1. an O vacancy with added Cl near the interface of orthorhombic HfO2(100) on amorphous SiO2, 0.3 Å into the orthorhombic HfO2 from interface 1: HSE06 (remark: one site in one model; the passivant doesn't stay bonded at the defect; includes a wider rearrangement of the stack; its depth differs with its charge; this method missed its lab check) trap level E<sub>t</sub>(+3/+1) referenced to E<sub>V</sub> of orthorhombic HfO<sub>2</sub> 1.54 eV